Computed values

Co15Ga17 (#139); r²SCAN (remark: the magnetic order is undecided); magnetic moment: 0.04 μB/atom
Ti6AgHg (#200); r2SCAN+rVV10; magnetic moment: 0.00 μB/atom
Pd5Ga2Ge (Pbam); r²SCAN; magnetic moment: 0.00 μB/atom
Hf4C3Sb2 (#164); r2SCAN+rVV10; magnetic moment: 0.00 μB/atom
GaSi3C3N (#8); r²SCAN; magnetic moment: 0.00 μB/atom
Be2CO4 (R-3); r²SCAN; magnetic moment: 0.00 μB/atom
Lu2Ti3O7S2 (Pbcm); HSE; magnetic moment: 0.00 μB/atom
AlAsS3 (#12); r2SCAN+rVV10; magnetic moment: 0.00 μB/atom
SrHf2N3 (#164); GGA-PBEsol; magnetic moment: 0.00 μB/atom
Li2Cu12Ni2Te15 (Pm); GGA-PBEsol; magnetic moment: 0.00 μB/atom
SnB3O6 (#205); r²SCAN; magnetic moment: 0.00 μB/atom
Ni5Zn3Ga2 (#166); r²SCAN; magnetic moment: 0.00 μB/atom
Cr5O12 (#230); r2SCAN+U; magnetic moment: 0.00 μB/atom
AgAlGe2S4 (P21/c); r2SCAN+rVV10; magnetic moment: 0.00 μB/atom
Sr2Ir2Zn (P-3m1); r2SCAN+rVV10; magnetic moment: 0.00 μB/atom
Gd2YAl3Si2O10N2 (I41/a); r²SCAN (remark: the magnetic order is undecided); magnetic moment: 0.00 μB/atom
RbScHf2Se6 (#162); r2SCAN+rVV10; magnetic moment: 0.00 μB/atom
LiCuMgSiS4 (#82); r²SCAN; magnetic moment: 0.00 μB/atom
Ca2Ag3SbO6 (#12); HSE; magnetic moment: 0.00 μB/atom
Na3VSe4 (#122); r2SCAN+rVV10; magnetic moment: 0.00 μB/atom
LiNO3 (lithium nitrate) (#212); r2SCAN+rVV10; magnetic moment: 0.00 μB/atom
PtPb2Bi2 (P4bm); r2SCAN+rVV10; magnetic moment: 0.00 μB/atom
CaAgMg2GaTe5 (#20); r2SCAN+rVV10; magnetic moment: 0.00 μB/atom
Hf2CS2 (#164); r²SCAN; magnetic moment: 0.00 μB/atom
Na2Mn3O7 (#2); r2SCAN+U (remark: the magnetic order is undecided); magnetic moment: 0.75 μB/atom
Cu2W4O11Te2 (Immm); r²SCAN (remark: the magnetic order is undecided); magnetic moment: 0.00 μB/atom
CdGa3As3Te (P63mc); r²SCAN; magnetic moment: 0.00 μB/atom
CrTiSbO6 (#35); r2SCAN+U; magnetic moment: 0.00 μB/atom
KCuIn2Se4 (#121); r2SCAN+rVV10; magnetic moment: 0.00 μB/atom
ScZr2C3 (#12); GGA-PBEsol; magnetic moment: 0.00 μB/atom
EuGe39Se32S8 (#1); r²SCAN (remark: the magnetic order is undecided); magnetic moment: 0.09 μB/atom
Ti2Os3Si (#65); r²SCAN; magnetic moment: 0.00 μB/atom